First-principles data

Q: What does DFT (r2SCAN) give for rhombohedral GaInMnO4 in R3m, #160?
A: The V/N is 12 Å³/atom.

Q: What does DFT (r2SCAN) give for ScRhP in P63/mmc?
A: The magnetic moment per atom is 0.0 μ_B/atom.